O₆Pb₂TcV (C2/m, No. 12) by r2SCAN+U -> net moment 0.00 μB per atom